formula & case & functional & remark & result \\
\hline
reaction between surface-bound AlF and H that leaves Al and HF adsorbed on the (111) plane of molybdenum & - & optB88-vdW//rev-vdW-DF2 & this method puts whole depositions too far uphill & reaction energy at infinite separation of the adsorbed species 1.78 eV \\
N$_2$H$_4$* + F* → NH$_2$NH* + HF* on the Mo/N-terminated β-Mo$_2$N(001) surface & - & r2SCAN+rVV10//rev-vdW-DF2 & not checked against measurements & reaction energy at infinite separation of the adsorbed species 0.85 eV \\
SiH$_2$CH$_3$_ads → SiHCH$_3$_ads + H_ads on silicon-terminated CoSi$_2$(111) & - & r2SCAN+rVV10//rev-vdW-DF2 & not checked against measurements & reaction energy at infinite separation of the adsorbed species -0.60 eV \\
reaction Ru(Me-amd)2(CO)2* + H* → Ru(Me-amd)(CO)2* + HMe-amd* on Ru(0001) & HMe-amd: N,N'-dimethylacetamidine, Me-amd: N,N'-dimethylacetamidinate & RPBE//rev-vdW-DF2 & this method puts whole depositions too far uphill & reaction energy at infinite separation of the adsorbed species -0.96 eV \\
hydroxylated m-ZrO$_2$(-111) slab carrying 4.5 bridging OH per nm² & reaction MoCl5 → MoCl4* + Cl* at a full inhibitor layer of aniline (bound by aniline + OH* → C6H6N* + H2O; 2.3 per nm²), slab cell with a surface area of 1.33 nm² & HSE06-D3(BJ)//r2SCAN+rVV10 & not checked against measurements; other bonds change too & reaction energy from the separated reactants to the adsorbed products -2.34 eV \\
amorphous SiO$_2$ film surface with an areal OH density of 4.1/nm² & reaction O-H* + Hf(NMe2)4 → O-Hf(NMe2)3* + HNMe2 (Hf(NMe2)4 = tetrakis(dimethylamido)hafnium) at a full inhibitor layer of butanoic acid (bound by nPrCOOH + OH* → C4H7O2* + H2O; 3.4 per nm²), slab cell with a surface area of 1.45 nm² & optB88-vdW//r2SCAN+rVV10 & not checked against measurements; one patch of a glass that a learned potential made; the slab has a lower form & reaction energy from the separated reactants to the adsorbed products -0.85 eV; overall reaction energy, separated reactants to separated products -0.67 eV \\
reaction Ti(CH3)* → Ti* + CH3* on Si-terminated C54-TiSi2(111) & - & r2SCAN+rVV10//rev-vdW-DF2 & this method puts whole depositions too far uphill & reaction energy at infinite separation of the adsorbed species 0.06 eV \\
amorphous Si$_3$N$_4$ surface with 4.3 NH$_2$ nm⁻² and 4.3 NH nm⁻² & reaction W(CO)6 → W(CO)5* + CO, slab cell with a surface area of 1.16 nm² & r2SCAN+rVV10 & not checked against measurements; its edge-sharing tetrahedra may be unusually reactive; one patch of a glass that a learned potential made; the slab has a lower form & reaction energy from the separated reactants to the adsorbed products -0.28 eV; overall reaction energy, separated reactants to separated products 0.05 eV; energy required to desorb the gaseous product 0.32 eV \\
Si(100)-(2×1):Cl with one Cl per dimer atom & reaction Cl* + AsH3 → AsH2* + HCl, slab cell with a surface area of 1.18 nm² & r2SCAN+rVV10 & not checked against measurements; the gaseous product is hardly bound there & reaction energy from the separated reactants to the adsorbed products 0.48 eV \\
clean W(110) & reaction ZrCl4 → ZrCl3* + Cl*, slab cell with a surface area of 1.13 nm² & r2SCAN+rVV10 & not checked against measurements & reaction energy from the separated reactants to the adsorbed products -3.42 eV \\
amorphous TiO$_2$ film surface with an areal OH density of 4.1/nm² & reaction O-[C3H9Si]* + MoCl5 → O-MoCl4* + [C3H9Si]Cl at a full inhibitor layer of (dimethylamino)trimethylsilane (bound by SiMe3(NMe2) + H* → SiC3H9* + C2H7N; 3.4 per nm²), less one molecule per cell,, slab cell with a surface area of 1.46 nm² & HSE06-D3(BJ)//r2SCAN+rVV10 & not checked against measurements; one patch of a glass that a learned potential made; the separated products may be too high & overall reaction energy, separated reactants to separated products -1.39 eV \\
TiN(111) terminated by a full O overlayer where the next N plane would sit, with one H per three O & reaction Mo(MeCp)(CO)2(NO) → Mo(MeCp)(CO)(NO)* + CO (Mo(MeCp)(CO)2(NO) = dicarbonyl(methylcyclopentadienyl)(nitrosyl)molybdenum), slab cell with a surface area of 0.93 nm² & optB88-vdW//r2SCAN+rVV10 & not checked against measurements & reaction energy from the separated reactants to the adsorbed products 0.18 eV; overall reaction energy, separated reactants to separated products 0.50 eV; energy of the separated products relative to the separated reactants, with surface annealing 0.38 eV; energy required to desorb the gaseous product 0.32 eV \\
amorphous Al2O3 with 7.2 OH per nm² & reaction [C2H5O]* + HfCl4 → Cl* + [C2H5O]HfCl3 at a full inhibitor layer of ethanol (bound by EtOH + OH* → C2H5O* + H2O; 5.4 per nm²), 1.11 nm² cell & rev-vdW-DF2//r2SCAN+rVV10 & not checked against measurements; one patch of a glass that a learned potential made; the slab has a lower form & overall reaction energy, separated reactants to separated products -0.33 eV \\
clean Co(0001) & reaction [C6H5N]H* + Hf(NMe2)4 → [C6H5N]Hf(NMe2)3* + HNMe2 (Hf(NMe2)4 = tetrakis(dimethylamido)hafnium) at a full inhibitor layer of aniline (bound by aniline → C6H6N* + ½ H2; 2.0 per nm²), slab cell with a surface area of 1.47 nm² & r2SCAN+rVV10 & not checked against measurements & reaction energy from the separated reactants to the adsorbed products -0.56 eV \\
dissociation of adsorbed CH$_3$NCH$_2$ into adsorbed CH$_2$NCH$_2$ and H on Mo/Si-terminated tetragonal MoSi$_2$(110) & - & RPBE//rev-vdW-DF2 & not checked against measurements & reaction energy at infinite separation of the adsorbed species 0.64 eV \\
CCHCHO(ads) → CCHCO(ads) + H(ads) on the Cu(111) surface & - & optB88-vdW//rev-vdW-DF2 & not checked against measurements & reaction energy at infinite separation of the adsorbed species 0.87 eV \\